Relaxed structures from a DFT study of these cases:
- a 2-atom Sn cluster on Ru(0001), with a full layer of H in fcc hollows
- a single Sn adatom on Ru(0001), with a full layer of H in fcc hollows
- a 3-atom Sn cluster on Ru(0001), with a full layer of H in fcc hollows
- a 4-atom Sn cluster on Ru(0001), with a full layer of H in fcc hollows
- a 5-atom Sn cluster on Ru(0001), with a full layer of H in fcc hollows
- a 6-atom Sn cluster on Ru(0001), with a full layer of H in fcc hollows

They can include metastable forms and reference structures, such as a clean host or a free molecule. Learned potentials proposed many of the starting structures, and made any amorphous part.

A slab (H16Ru64Sn4), relaxed in r2SCAN+rVV10 with the first 32 atoms held:
84
Lattice="10.788 0 0 -5.394 9.3427 0 0 0 25.9" pbc="T T F"
Ru -0.002 1.559 2
Ru 2.695 1.559 2
Ru 5.392 1.559 2
Ru 8.089 1.559 2
Ru -1.35 3.894 2
Ru 1.347 3.894 2
Ru 4.044 3.894 2
Ru 6.741 3.894 2
Ru -2.699 6.23 2
Ru -0.002 6.23 2
Ru 2.695 6.23 2
Ru 5.392 6.23 2
Ru -4.047 8.566 2
Ru -1.35 8.566 2
Ru 1.347 8.566 2
Ru 4.044 8.566 2
Ru 1.347 0.78 4.126
Ru 4.044 0.78 4.126
Ru 6.741 0.78 4.126
Ru 9.438 0.78 4.126
Ru -0.002 3.116 4.126
Ru 2.695 3.116 4.126
Ru 5.392 3.116 4.126
Ru 8.089 3.116 4.126
Ru -1.35 5.452 4.126
Ru 1.347 5.452 4.126
Ru 4.044 5.452 4.126
Ru 6.741 5.452 4.126
Ru -2.699 7.787 4.126
Ru -0.002 7.787 4.126
Ru 2.695 7.787 4.126
Ru 5.392 7.787 4.126
Ru 8.095 1.543 6.248
Ru -0.013 1.562 6.233
Ru 2.696 1.555 6.191
Ru 5.399 1.555 6.228
Ru -1.347 3.901 6.22
Ru 1.337 3.9 6.223
Ru 4.048 3.896 6.19
Ru 6.736 3.9 6.226
Ru -2.703 6.233 6.235
Ru -0.005 6.225 6.22
Ru 2.686 6.239 6.233
Ru 5.394 6.233 6.228
Ru -4.049 8.563 6.228
Ru -1.356 8.567 6.226
Ru 1.363 8.569 6.248
Ru 4.031 8.573 6.268
Ru 1.411 0.799 8.299
Ru 4.002 0.807 8.313
Ru -0.002 3.148 8.345
Ru 2.714 3.105 8.302
Ru 5.35 3.138 8.315
Ru 8.088 3.144 8.338
Ru 1.318 5.436 8.346
Ru 4.06 5.386 8.299
Ru -1.357 5.456 8.337
Ru 6.747 5.46 8.341
Ru -2.703 7.778 8.341
Ru -0.027 7.774 8.34
Ru 6.72 0.794 8.422
Ru 5.434 7.763 8.387
Ru 9.454 0.821 8.489
Ru 2.669 7.753 8.49
H 0.133 0.062 9.284
H 1.395 2.412 9.346
H 2.656 4.593 9.345
H 4.059 6.862 9.285
H 8.083 0.005 9.355
H 5.288 0.169 9.356
H 4.027 2.348 9.384
H 6.523 2.331 9.369
H -2.705 4.714 9.37
H -0.018 4.682 9.425
H 5.404 4.67 9.393
H -3.99 6.975 9.402
H -1.389 6.993 9.371
H -2.691 9.336 9.393
H -0.58 2.003 9.554
H 2.023 6.508 9.555
Sn 8.234 2.008 10.745
Sn 1.033 8.211 10.748
Sn 4.357 8.386 10.838
Sn 7.931 0.095 12.928

A slab (H16Ru64Sn4), relaxed in r2SCAN+rVV10 with the first 32 atoms held:
84
Lattice="10.788 0 0 -5.394 9.3427 0 0 0 25.9" pbc="T T F"
Ru -0.002 1.559 2
Ru 2.695 1.559 2
Ru 5.392 1.559 2
Ru 8.089 1.559 2
Ru -1.35 3.894 2
Ru 1.347 3.894 2
Ru 4.044 3.894 2
Ru 6.741 3.894 2
Ru -2.699 6.23 2
Ru -0.002 6.23 2
Ru 2.695 6.23 2
Ru 5.392 6.23 2
Ru -4.047 8.566 2
Ru -1.35 8.566 2
Ru 1.347 8.566 2
Ru 4.044 8.566 2
Ru 1.347 0.78 4.126
Ru 4.044 0.78 4.126
Ru 6.741 0.78 4.126
Ru 9.438 0.78 4.126
Ru -0.002 3.116 4.126
Ru 2.695 3.116 4.126
Ru 5.392 3.116 4.126
Ru 8.089 3.116 4.126
Ru -1.35 5.452 4.126
Ru 1.347 5.452 4.126
Ru 4.044 5.452 4.126
Ru 6.741 5.452 4.126
Ru -2.699 7.787 4.126
Ru -0.002 7.787 4.126
Ru 2.695 7.787 4.126
Ru 5.392 7.787 4.126
Ru -0.006 1.547 6.217
Ru 2.698 1.546 6.233
Ru 8.085 1.551 6.235
Ru -1.355 3.902 6.205
Ru 1.348 3.897 6.19
Ru 4.048 3.894 6.225
Ru 6.739 3.895 6.234
Ru -2.701 6.221 6.223
Ru -0.005 6.237 6.227
Ru 2.696 6.225 6.23
Ru 5.39 6.226 6.236
Ru -4.06 8.571 6.216
Ru -1.335 8.575 6.244
Ru 4.051 8.566 6.211
Ru 5.389 1.543 6.263
Ru 1.338 8.579 6.251
Ru 1.315 0.773 8.337
Ru 0.005 3.128 8.299
Ru 2.655 3.155 8.298
Ru 8.137 3.167 8.304
Ru -1.359 5.431 8.347
Ru 1.35 5.381 8.303
Ru 4.056 5.449 8.341
Ru 6.732 5.453 8.343
Ru -2.727 7.772 8.306
Ru 2.735 7.779 8.344
Ru 5.389 7.782 8.333
Ru 9.462 0.761 8.353
Ru 5.38 3.157 8.389
Ru -0.021 7.758 8.437
Ru 3.995 0.761 8.493
Ru 6.774 0.78 8.476
H -1.235 2.331 9.349
H 1.29 2.343 9.349
H 3.855 2.37 9.319
H 6.822 2.451 9.279
H 1.405 6.907 9.274
H -0.048 4.594 9.374
H -2.696 4.705 9.413
H 2.707 4.671 9.392
H 5.391 4.731 9.401
H 4.082 6.974 9.373
H 6.708 7 9.36
H 0.011 9.33 9.361
H 5.4 9.331 9.423
H 8.183 0.937 9.545
H -0.625 6.522 9.538
H 2.596 0.609 9.55
Sn -1.669 8.194 10.69
Sn 1.908 8.554 10.738
Sn 5.332 1.879 10.828
Sn 0.002 9.11 12.901

A slab (H16Ru64Sn4), relaxed in r2SCAN+rVV10 with the first 32 atoms held:
84
Lattice="10.788 0 0 -5.394 9.3427 0 0 0 25.9" pbc="T T F"
Ru -0.002 1.559 2
Ru 2.695 1.559 2
Ru 5.392 1.559 2
Ru 8.089 1.559 2
Ru -1.35 3.894 2
Ru 1.347 3.894 2
Ru 4.044 3.894 2
Ru 6.741 3.894 2
Ru -2.699 6.23 2
Ru -0.002 6.23 2
Ru 2.695 6.23 2
Ru 5.392 6.23 2
Ru -4.047 8.566 2
Ru -1.35 8.566 2
Ru 1.347 8.566 2
Ru 4.044 8.566 2
Ru 1.347 0.78 4.126
Ru 4.044 0.78 4.126
Ru 6.741 0.78 4.126
Ru 9.438 0.78 4.126
Ru -0.002 3.116 4.126
Ru 2.695 3.116 4.126
Ru 5.392 3.116 4.126
Ru 8.089 3.116 4.126
Ru -1.35 5.452 4.126
Ru 1.347 5.452 4.126
Ru 4.044 5.452 4.126
Ru 6.741 5.452 4.126
Ru -2.699 7.787 4.126
Ru -0.002 7.787 4.126
Ru 2.695 7.787 4.126
Ru 5.392 7.787 4.126
Ru 0.003 1.56 6.24
Ru 2.702 1.551 6.205
Ru 5.39 1.566 6.204
Ru 8.088 1.562 6.217
Ru -1.341 3.904 6.215
Ru 1.344 3.901 6.227
Ru 4.043 3.891 6.227
Ru 6.738 3.892 6.235
Ru -2.704 6.228 6.24
Ru -0.007 6.225 6.211
Ru 2.696 6.231 6.225
Ru 5.401 6.235 6.241
Ru -4.05 8.559 6.224
Ru -1.361 8.563 6.214
Ru 1.354 8.565 6.21
Ru 4.046 8.554 6.233
Ru 1.354 0.801 8.323
Ru 4.032 0.762 8.306
Ru 6.758 0.773 8.335
Ru 9.437 0.804 8.326
Ru 0.017 3.094 8.326
Ru 2.676 3.113 8.349
Ru 0.013 7.822 8.29
Ru 5.408 3.061 8.391
Ru 8.106 3.105 8.358
Ru 1.349 5.434 8.397
Ru 4.04 5.431 8.357
Ru 6.745 5.442 8.397
Ru -1.358 5.452 8.392
Ru -2.708 7.776 8.425
Ru 2.669 7.824 8.363
Ru 5.379 7.786 8.448
H 0.028 0.089 9.35
H 5.311 4.572 9.346
H 2.768 6.207 9.306
H -1.214 7.105 9.341
H 2.749 0.006 9.38
H 8.006 0.06 9.421
H 1.379 2.32 9.381
H 9.403 2.284 9.379
H 3.943 2.377 9.366
H 0.032 4.782 9.416
H 1.155 7.037 9.398
H 0.029 9.258 9.367
H 5.891 1.811 9.515
H -1.968 4.255 9.51
H 4.039 7.979 9.528
H -4.028 7.818 9.568
Sn 6.879 3.402 10.728
Sn 2.554 4.41 10.68
Sn -2.545 6.278 10.805
Sn 5.154 6.354 10.782

A slab (H16Ru64Sn4), relaxed in r2SCAN+rVV10 with the first 32 atoms held:
84
Lattice="10.788 0 0 -5.394 9.3427 0 0 0 25.9" pbc="T T F"
Ru -0.002 1.559 2
Ru 2.695 1.559 2
Ru 5.392 1.559 2
Ru 8.089 1.559 2
Ru -1.35 3.894 2
Ru 1.347 3.894 2
Ru 4.044 3.894 2
Ru 6.741 3.894 2
Ru -2.699 6.23 2
Ru -0.002 6.23 2
Ru 2.695 6.23 2
Ru 5.392 6.23 2
Ru -4.047 8.566 2
Ru -1.35 8.566 2
Ru 1.347 8.566 2
Ru 4.044 8.566 2
Ru 1.347 0.78 4.126
Ru 4.044 0.78 4.126
Ru 6.741 0.78 4.126
Ru 9.438 0.78 4.126
Ru -0.002 3.116 4.126
Ru 2.695 3.116 4.126
Ru 5.392 3.116 4.126
Ru 8.089 3.116 4.126
Ru -1.35 5.452 4.126
Ru 1.347 5.452 4.126
Ru 4.044 5.452 4.126
Ru 6.741 5.452 4.126
Ru -2.699 7.787 4.126
Ru -0.002 7.787 4.126
Ru 2.695 7.787 4.126
Ru 5.392 7.787 4.126
Ru 0.011 1.567 6.219
Ru 2.715 1.55 6.218
Ru 5.387 1.563 6.224
Ru 8.066 1.578 6.216
Ru -1.363 3.908 6.218
Ru 1.349 3.917 6.218
Ru 4.047 3.897 6.224
Ru 6.737 3.889 6.215
Ru -2.7 6.231 6.238
Ru 0.007 6.221 6.246
Ru 2.696 6.224 6.225
Ru 5.385 6.23 6.215
Ru -4.042 8.55 6.219
Ru 4.047 8.537 6.216
Ru -1.355 8.578 6.246
Ru 1.339 8.563 6.221
H 8.102 0.011 7.47
H 10.775 0.015 7.492
H 1.336 2.332 7.485
H 9.442 2.322 7.492
Ru 4.059 0.774 8.34
Ru 5.392 3.126 8.336
Ru 4.051 5.448 8.336
Ru 6.732 5.447 8.326
Ru -1.357 5.484 8.335
Ru 1.348 5.468 8.34
Ru -2.674 7.766 8.336
Ru -0.025 7.774 8.329
Ru 6.697 0.788 8.44
Ru 2.721 3.131 8.425
Ru 8.059 3.156 8.435
Ru 2.679 7.747 8.438
Ru 5.412 7.742 8.435
Ru 1.384 0.762 8.501
Ru 9.422 0.772 8.534
Ru 0 3.158 8.5
H 2.735 0.001 9.415
H 5.368 0.049 9.416
H 4.076 2.37 9.395
H 6.69 2.356 9.419
H 0.016 4.708 9.413
H 2.74 4.686 9.396
H 5.388 4.671 9.384
H 8.029 4.699 9.399
H 6.732 6.943 9.4
H -1.355 7.006 9.399
H 1.374 6.965 9.415
H 4.033 6.957 9.418
Sn 1.546 2.456 10.739
Sn 2.391 9.168 10.729
Sn 9.255 2.574 10.754
Sn 5.506 9.069 10.754

A slab (H16Ru64Sn4), relaxed in r2SCAN+rVV10 with the first 32 atoms held:
84
Lattice="10.788 0 0 -5.394 9.3427 0 0 0 25.9" pbc="T T F"
Ru -0.002 1.559 2
Ru 2.695 1.559 2
Ru 5.392 1.559 2
Ru 8.089 1.559 2
Ru -1.35 3.894 2
Ru 1.347 3.894 2
Ru 4.044 3.894 2
Ru 6.741 3.894 2
Ru -2.699 6.23 2
Ru -0.002 6.23 2
Ru 2.695 6.23 2
Ru 5.392 6.23 2
Ru -4.047 8.566 2
Ru -1.35 8.566 2
Ru 1.347 8.566 2
Ru 4.044 8.566 2
Ru 1.347 0.78 4.126
Ru 4.044 0.78 4.126
Ru 6.741 0.78 4.126
Ru 9.438 0.78 4.126
Ru -0.002 3.116 4.126
Ru 2.695 3.116 4.126
Ru 5.392 3.116 4.126
Ru 8.089 3.116 4.126
Ru -1.35 5.452 4.126
Ru 1.347 5.452 4.126
Ru 4.044 5.452 4.126
Ru 6.741 5.452 4.126
Ru -2.699 7.787 4.126
Ru -0.002 7.787 4.126
Ru 2.695 7.787 4.126
Ru 5.392 7.787 4.126
Ru 0.016 1.559 6.211
Ru 2.695 1.555 6.228
Ru 5.373 1.559 6.211
Ru 8.088 1.561 6.223
Ru -1.342 3.916 6.213
Ru 1.352 3.9 6.219
Ru 4.038 3.901 6.219
Ru 6.731 3.916 6.212
Ru -2.699 6.213 6.243
Ru -0.001 6.229 6.242
Ru 2.695 6.219 6.219
Ru 5.391 6.229 6.243
Ru -4.064 8.573 6.231
Ru -1.335 8.573 6.231
Ru 1.332 8.551 6.22
Ru 4.058 8.551 6.221
H 8.088 0.032 7.476
H 6.758 2.333 7.479
H 9.417 2.333 7.479
Ru 1.378 0.765 8.334
Ru 4.011 0.766 8.333
Ru 2.695 3.077 8.318
Ru -1.354 5.479 8.339
Ru 6.743 5.479 8.339
Ru -2.7 7.791 8.318
Ru -0.05 7.786 8.336
Ru 5.44 7.786 8.337
Ru 0.021 3.128 8.414
Ru 5.367 3.128 8.415
Ru 1.342 5.452 8.402
Ru 4.046 5.451 8.402
Ru 2.694 7.769 8.415
Ru 6.702 0.767 8.505
Ru 9.476 0.766 8.503
Ru 8.089 3.158 8.508
H 2.69 4.522 9.344
H 2.695 0.015 9.391
H 1.392 2.382 9.395
H 3.998 2.382 9.396
H -2.699 4.697 9.427
H 0.066 4.678 9.417
H 5.322 4.678 9.418
H -1.345 7.011 9.394
H 1.233 6.975 9.379
H 4.156 6.976 9.378
H 6.734 7.011 9.396
H -5.375 9.332 9.424
H -0.023 9.332 9.424
Sn -1.132 2.509 10.736
Sn 6.521 2.51 10.737
Sn 2.695 9.221 10.725
Sn 2.695 6.047 10.839

A slab (H16Ru64Sn4), relaxed in r2SCAN+rVV10 with the first 32 atoms held:
84
Lattice="10.788 0 0 -5.394 9.3427 0 0 0 25.9" pbc="T T F"
Ru -0.002 1.559 2
Ru 2.695 1.559 2
Ru 5.392 1.559 2
Ru 8.089 1.559 2
Ru -1.35 3.894 2
Ru 1.347 3.894 2
Ru 4.044 3.894 2
Ru 6.741 3.894 2
Ru -2.699 6.23 2
Ru -0.002 6.23 2
Ru 2.695 6.23 2
Ru 5.392 6.23 2
Ru -4.047 8.566 2
Ru -1.35 8.566 2
Ru 1.347 8.566 2
Ru 4.044 8.566 2
Ru 1.347 0.78 4.126
Ru 4.044 0.78 4.126
Ru 6.741 0.78 4.126
Ru 9.438 0.78 4.126
Ru -0.002 3.116 4.126
Ru 2.695 3.116 4.126
Ru 5.392 3.116 4.126
Ru 8.089 3.116 4.126
Ru -1.35 5.452 4.126
Ru 1.347 5.452 4.126
Ru 4.044 5.452 4.126
Ru 6.741 5.452 4.126
Ru -2.699 7.787 4.126
Ru -0.002 7.787 4.126
Ru 2.695 7.787 4.126
Ru 5.392 7.787 4.126
Ru 0.032 1.579 6.21
Ru 2.694 1.565 6.219
Ru 5.394 1.56 6.206
Ru 8.059 1.581 6.21
Ru -1.353 3.904 6.229
Ru 1.352 3.892 6.219
Ru 4.043 3.899 6.239
Ru 6.735 3.895 6.218
Ru -2.705 6.226 6.239
Ru 0.001 6.226 6.244
Ru 2.697 6.225 6.219
Ru 5.39 6.223 6.223
Ru 4.044 8.526 6.217
Ru -4.04 8.561 6.237
Ru -1.351 8.569 6.229
Ru 1.34 8.563 6.222
H 8.101 0.033 7.455
H 10.772 0.026 7.454
H 9.439 2.317 7.46
Ru 4.047 0.783 8.324
Ru 2.692 3.116 8.339
Ru 5.381 3.075 8.323
Ru 1.347 5.438 8.329
Ru -1.343 5.476 8.336
Ru -2.646 7.79 8.329
Ru -0.031 7.776 8.329
Ru 1.389 0.79 8.441
Ru 6.696 0.783 8.441
Ru 0.025 3.145 8.444
Ru 8.065 3.141 8.43
Ru 4.03 5.447 8.406
Ru 6.745 5.446 8.384
Ru 2.66 7.761 8.411
Ru 5.397 7.763 8.437
Ru 9.436 0.781 8.511
H 5.376 4.54 9.339
H 2.728 0.034 9.402
H 5.372 0.045 9.411
H 4.044 2.344 9.381
H 1.376 2.368 9.432
H 6.706 2.358 9.43
H 0.045 4.671 9.411
H 2.713 4.664 9.404
H 8.014 4.662 9.429
H -3.938 6.989 9.36
H -1.345 7.014 9.408
H 1.36 6.973 9.391
H 3.905 6.975 9.438
Sn -1.382 2.642 10.713
Sn 2.459 9.193 10.701
Sn -5.152 9.317 10.73
Sn 5.419 6.092 10.831

A slab (H16Ru64Sn4), relaxed in r2SCAN+rVV10 with the first 32 atoms held:
84
Lattice="10.788 0 0 -5.394 9.3427 0 0 0 25.9" pbc="T T F"
Ru -0.002 1.559 2
Ru 2.695 1.559 2
Ru 5.392 1.559 2
Ru 8.089 1.559 2
Ru -1.35 3.894 2
Ru 1.347 3.894 2
Ru 4.044 3.894 2
Ru 6.741 3.894 2
Ru -2.699 6.23 2
Ru -0.002 6.23 2
Ru 2.695 6.23 2
Ru 5.392 6.23 2
Ru -4.047 8.566 2
Ru -1.35 8.566 2
Ru 1.347 8.566 2
Ru 4.044 8.566 2
Ru 1.347 0.78 4.126
Ru 4.044 0.78 4.126
Ru 6.741 0.78 4.126
Ru 9.438 0.78 4.126
Ru -0.002 3.116 4.126
Ru 2.695 3.116 4.126
Ru 5.392 3.116 4.126
Ru 8.089 3.116 4.126
Ru -1.35 5.452 4.126
Ru 1.347 5.452 4.126
Ru 4.044 5.452 4.126
Ru 6.741 5.452 4.126
Ru -2.699 7.787 4.126
Ru -0.002 7.787 4.126
Ru 2.695 7.787 4.126
Ru 5.392 7.787 4.126
Ru 0.001 1.552 6.249
Ru 2.696 1.556 6.219
Ru 5.395 1.564 6.234
Ru 8.084 1.564 6.23
Ru 1.351 3.894 6.223
Ru 4.055 3.894 6.229
Ru 6.742 3.882 6.234
Ru -2.677 6.218 6.222
Ru -0.003 6.233 6.218
Ru 2.694 6.241 6.229
Ru 5.374 6.218 6.221
Ru -4.05 8.589 6.219
Ru -1.342 8.57 6.218
Ru 1.349 8.564 6.206
Ru 4.028 8.566 6.223
Ru -1.366 3.9 6.254
H -4.014 7.015 7.424
Ru 1.396 0.829 8.327
Ru 4.018 0.792 8.322
Ru 6.76 0.787 8.346
Ru 0 3.126 8.339
Ru 2.676 3.095 8.319
Ru 1.304 5.442 8.319
Ru 4.035 5.43 8.323
Ru -1.292 5.45 8.343
Ru -0.01 7.768 8.313
Ru 9.424 0.795 8.373
Ru 5.364 3.099 8.445
Ru 8.125 3.084 8.363
Ru -2.669 7.811 8.444
Ru 2.671 7.805 8.448
Ru 5.369 7.794 8.393
Ru 6.722 5.444 8.457
H 0.071 0.077 9.311
H 5.364 0.072 9.328
H 2.676 4.717 9.325
H 2.778 0.006 9.417
H -1.332 2.332 9.409
H 1.346 2.348 9.398
H 4.035 2.253 9.403
H 6.662 3.928 9.366
H -2.584 4.75 9.358
H 0.007 4.678 9.412
H 1.366 6.946 9.383
H 3.93 6.871 9.383
H -1.312 7.061 9.4
H 6.709 2.102 9.476
H 1.906 8.982 9.554
Sn -3.919 7.142 10.63
Sn 4.942 4.674 10.669
Sn 3.865 8.735 10.741
Sn 5.027 6.823 12.786

A slab (H16Ru64Sn4), relaxed in RPBE with the first 32 atoms held:
84
Lattice="10.788 0 0 -5.394 9.3427 0 0 0 25.9" pbc="T T F"
Ru -0.002 1.559 2
Ru 2.695 1.559 2
Ru 5.392 1.559 2
Ru 8.089 1.559 2
Ru -1.35 3.894 2
Ru 1.347 3.894 2
Ru 4.044 3.894 2
Ru 6.741 3.894 2
Ru -2.699 6.23 2
Ru -0.002 6.23 2
Ru 2.695 6.23 2
Ru 5.392 6.23 2
Ru -4.047 8.566 2
Ru -1.35 8.566 2
Ru 1.347 8.566 2
Ru 4.044 8.566 2
Ru 1.347 0.78 4.126
Ru 4.044 0.78 4.126
Ru 6.741 0.78 4.126
Ru 9.438 0.78 4.126
Ru -0.002 3.116 4.126
Ru 2.695 3.116 4.126
Ru 5.392 3.116 4.126
Ru 8.089 3.116 4.126
Ru -1.35 5.452 4.126
Ru 1.347 5.452 4.126
Ru 4.044 5.452 4.126
Ru 6.741 5.452 4.126
Ru -2.699 7.787 4.126
Ru -0.002 7.787 4.126
Ru 2.695 7.787 4.126
Ru 5.392 7.787 4.126
Ru 0.01 1.566 6.269
Ru 2.713 1.552 6.262
Ru 5.388 1.563 6.269
Ru 8.068 1.575 6.265
Ru -1.361 3.905 6.266
Ru 1.35 3.913 6.262
Ru 4.047 3.896 6.271
Ru 6.738 3.89 6.261
Ru -2.699 6.23 6.285
Ru 0.006 6.222 6.295
Ru 2.696 6.224 6.27
Ru 5.387 6.23 6.261
Ru 4.048 8.539 6.265
Ru -4.043 8.551 6.266
Ru -1.354 8.576 6.295
Ru 1.34 8.562 6.267
H 8.102 0.009 7.547
H -0.008 0.017 7.573
H -1.34 2.324 7.573
H 1.331 2.328 7.564
Ru 4.056 0.774 8.427
Ru 5.395 3.122 8.423
Ru 6.735 5.448 8.415
Ru -1.356 5.48 8.427
Ru 1.348 5.465 8.427
Ru 4.05 5.451 8.423
Ru -2.677 7.768 8.426
Ru -0.024 7.774 8.424
Ru 6.698 0.789 8.543
Ru 2.722 3.131 8.525
Ru 8.06 3.152 8.54
Ru 2.682 7.746 8.543
Ru 5.409 7.744 8.54
Ru 1.382 0.764 8.62
Ru 9.423 0.771 8.646
Ru 0.002 3.155 8.621
H 5.362 0.046 9.53
H 4.075 2.373 9.509
H 6.69 2.355 9.544
H 0.017 4.713 9.538
H 2.742 4.683 9.509
H 5.39 4.671 9.484
H 8.027 4.701 9.516
H 6.733 6.94 9.516
H -1.353 7.006 9.504
H 1.37 6.96 9.53
H 4.033 6.956 9.544
H -2.655 9.341 9.538
Sn 1.593 2.479 10.916
Sn 9.24 2.595 10.929
Sn 5.517 9.045 10.929
Sn 2.347 9.143 10.898

A slab (H16Ru64Sn4), relaxed in PBEsol with the first 32 atoms held:
84
Lattice="10.788 0 0 -5.394 9.3427 0 0 0 25.9" pbc="T T F"
Ru -0.002 1.559 2
Ru 2.695 1.559 2
Ru 5.392 1.559 2
Ru 8.089 1.559 2
Ru -1.35 3.894 2
Ru 1.347 3.894 2
Ru 4.044 3.894 2
Ru 6.741 3.894 2
Ru -2.699 6.23 2
Ru -0.002 6.23 2
Ru 2.695 6.23 2
Ru 5.392 6.23 2
Ru -4.047 8.566 2
Ru -1.35 8.566 2
Ru 1.347 8.566 2
Ru 4.044 8.566 2
Ru 1.347 0.78 4.126
Ru 4.044 0.78 4.126
Ru 6.741 0.78 4.126
Ru 9.438 0.78 4.126
Ru -0.002 3.116 4.126
Ru 2.695 3.116 4.126
Ru 5.392 3.116 4.126
Ru 8.089 3.116 4.126
Ru -1.35 5.452 4.126
Ru 1.347 5.452 4.126
Ru 4.044 5.452 4.126
Ru 6.741 5.452 4.126
Ru -2.699 7.787 4.126
Ru -0.002 7.787 4.126
Ru 2.695 7.787 4.126
Ru 5.392 7.787 4.126
Ru 2.718 1.549 6.212
Ru 0.011 1.566 6.214
Ru 5.386 1.563 6.218
Ru 8.065 1.578 6.212
Ru -1.361 3.911 6.213
Ru 1.35 3.919 6.212
Ru 4.049 3.897 6.219
Ru 6.736 3.891 6.211
Ru -2.698 6.23 6.23
Ru 0.006 6.223 6.239
Ru 2.696 6.222 6.218
Ru 5.387 6.228 6.211
Ru -4.039 8.547 6.213
Ru 4.049 8.534 6.212
Ru -1.352 8.576 6.239
Ru 1.337 8.559 6.217
H 8.099 0.007 7.446
H 10.778 0.011 7.466
H 1.341 2.334 7.457
H 9.443 2.325 7.466
Ru 4.059 0.774 8.333
Ru 5.394 3.123 8.324
Ru 4.051 5.449 8.324
Ru 6.735 5.448 8.317
Ru -1.355 5.482 8.33
Ru 1.349 5.467 8.333
Ru -2.675 7.767 8.329
Ru -0.023 7.775 8.329
Ru 6.696 0.792 8.414
Ru 2.725 3.133 8.404
Ru 8.057 3.156 8.414
Ru 2.684 7.742 8.416
Ru 5.411 7.739 8.414
Ru 1.384 0.761 8.472
Ru 9.424 0.772 8.506
Ru 0.001 3.157 8.473
H 5.368 0.034 9.406
H 4.076 2.362 9.388
H 6.697 2.356 9.413
H 0.014 4.71 9.406
H 2.733 4.688 9.388
H 5.39 4.671 9.368
H 8.039 4.704 9.392
H 6.743 6.95 9.392
H -1.354 7.006 9.389
H 1.362 6.971 9.406
H 4.038 6.96 9.414
H -2.659 9.339 9.406
Sn 1.549 2.453 10.711
Sn 9.26 2.563 10.727
Sn 5.499 9.077 10.727
Sn 2.39 9.168 10.7

A slab (H16Ru64Sn4), relaxed in RPBE with the first 32 atoms held:
84
Lattice="10.788 0 0 -5.394 9.3427 0 0 0 25.9" pbc="T T F"
Ru -0.002 1.559 2
Ru 2.695 1.559 2
Ru 5.392 1.559 2
Ru 8.089 1.559 2
Ru -1.35 3.894 2
Ru 1.347 3.894 2
Ru 4.044 3.894 2
Ru 6.741 3.894 2
Ru -2.699 6.23 2
Ru -0.002 6.23 2
Ru 2.695 6.23 2
Ru 5.392 6.23 2
Ru -4.047 8.566 2
Ru -1.35 8.566 2
Ru 1.347 8.566 2
Ru 4.044 8.566 2
Ru 1.347 0.78 4.126
Ru 4.044 0.78 4.126
Ru 6.741 0.78 4.126
Ru 9.438 0.78 4.126
Ru -0.002 3.116 4.126
Ru 2.695 3.116 4.126
Ru 5.392 3.116 4.126
Ru 8.089 3.116 4.126
Ru -1.35 5.452 4.126
Ru 1.347 5.452 4.126
Ru 4.044 5.452 4.126
Ru 6.741 5.452 4.126
Ru -2.699 7.787 4.126
Ru -0.002 7.787 4.126
Ru 2.695 7.787 4.126
Ru 5.392 7.787 4.126
Ru 2.696 1.555 6.235
Ru 4.048 3.896 6.235
Ru 8.096 1.544 6.301
Ru -0.014 1.562 6.278
Ru 5.399 1.555 6.274
Ru -1.348 3.898 6.268
Ru 1.338 3.9 6.267
Ru 6.74 3.897 6.274
Ru -2.702 6.232 6.281
Ru -0.004 6.227 6.268
Ru 2.687 6.239 6.278
Ru 5.392 6.236 6.277
Ru -4.053 8.564 6.277
Ru -1.352 8.566 6.275
Ru 1.363 8.568 6.301
Ru 4.031 8.573 6.322
Ru 1.397 0.791 8.385
Ru 4.008 0.802 8.401
Ru -0.003 3.14 8.436
Ru 2.711 3.107 8.39
Ru 5.357 3.136 8.402
Ru 8.088 3.139 8.437
Ru 1.325 5.441 8.437
Ru 4.06 5.402 8.385
Ru -1.357 5.456 8.425
Ru 6.748 5.46 8.431
Ru -2.702 7.777 8.431
Ru -0.022 7.776 8.439
Ru 6.725 0.791 8.516
Ru 5.429 7.766 8.482
Ru 9.454 0.817 8.612
Ru 2.672 7.755 8.611
H 0.144 0.063 9.44
H 4.065 6.853 9.439
H 8.08 0.007 9.53
H 5.286 0.17 9.48
H 4.029 2.347 9.482
H 6.521 2.332 9.491
H 1.394 2.409 9.453
H 2.657 4.596 9.453
H -2.703 4.714 9.484
H -0.014 4.68 9.52
H 5.402 4.668 9.489
H -3.991 6.976 9.513
H -1.388 6.991 9.484
H -2.692 9.339 9.488
H -0.585 2.026 9.686
H 2.003 6.499 9.685
Sn 8.235 2.051 10.95
Sn 0.997 8.185 10.952
Sn 4.378 8.375 11.075
Sn 7.863 0.133 13.191
